First-principles data

Formula & Space group & Case & Theory & Remark & Result \\
\hline
monoclinic Mg$_2$Cd$_4$S$_3$Se$_3$ & P2/m & neutral F interstitial ($\mathrm{F_{i}}$), 24-atom supercell, referenced to the pure elements & mBEEF & doubtful: it includes the strain energy of another functional's geometry & defect formation energy -1.84 eV \\
NiTa$_2$S$_6$ & - & neutral vacant S site ($\mathrm{Va_{S}}$) (next to 1 Ni) in a sheet, 27-atom supercell, referenced to the pure elements & DFT-PBEsol & - & defect formation energy 2.47 eV \\
tetragonal CaRhSi & P4/nmm & (100)-oriented surface, t$_{film}$ = 6.1 Å & DFT-r2SCAN & - & surface energy σ 1.24 J/m^2 \\
tetragonal Cu$_5$Zn$_4$In & P4/mmm & - & DFT-HSE06 & - & cell volume per atom 13.8 A^3/atom \\
trigonal Fe$_2$Ni$_7$ & P$\bar{3}$1m & - & EAM (force field) & - & lowest q = 0 optical phonon frequency ν$_{opt}$ (minus sign if imaginary) 144.4 1/cm \\
monoclinic Li$_2$NiO$_3$ & C2/m & (010)-oriented surface, t$_{film}$ = 8.4 Å & DFT-HSE06 & - & magnetic moment 0.17 μB per atom \\
orthorhombic YSc$_2$AlN$_4$ & Cmmm & P replacing N ($\mathrm{P_{N}}$) (next to 1 Al, 4 Sc and 1 Y), site fraction 1/16 & DFT-r2SCAN & - & energy of substitution 3.30 eV \\
Ca3Mg7Zn2 & C2/m & neutral Mg vacancy (6-fold site), 36-atom cell, from the pure elements & BEEF-vdW & doubtful: it includes the strain energy of another functional's geometry & defect formation energy 0.97 eV \\
monoclinic Zr$_2$TaSe$_2$S$_3$Te & Cm & - & r²SCAN+D3(BJ) & - & calculated density 5.732 g cm⁻³; average nearest-neighbour interatomic distance 2.571 Å; cell parameter a 18.94 Å; b lattice parameter 3.641 Å; cell length c 6.263 Å; β angle of the conventional unit cell 90.88 deg \\
hexagonal TiIrGe & P$\bar{6}$2c & - & optB88-vdW & - & density of electronic states g(E) within roughly 0.4 eV on either side of the Fermi level 0.454 states/eV per atom \\
CaRhSn2 & - & (001) film, about 15 Å thick, with In for the outermost Sn & DFT-r2SCAN & doubtful & density of electronic states g(E) within roughly 0.2 eV on either side of the Fermi level 0.488 states/eV per atom \\
SrRhPdP2 & I-4m2 & (100) surface, 8.3 Å film & DFT-PBEsol & - & density of electronic states g(E) within roughly 0.2 eV on either side of the Fermi level 0.488 states/eV per atom \\
monoclinic Y$_4$N$_2$Te$_3$ & C2/m & (010)-oriented surface, t$_{film}$ = 4.0 Å & HSEsol & - & computed energy band gap 2.91 eV \\
Co3Cu3Al8 & P-1 & neutral Cu vacancy (10-fold site), 28-atom cell & DFT-r2SCAN & - & mean outward relaxation of the nearest neighbours around the defect -0.028 Å; maximum atomic displacement in the host lattice 0.076 Å \\
Pb4SnSe5 & Immm & (100) surface, 4.3 Å film & DFT-HSE06 & - & computed energy band gap 1.99 eV \\
Li2CuTaTe4 & P-42m & - & PET-OMat-S (machine-learned potential) & - & cell volume per atom 32.7 A^3/atom \\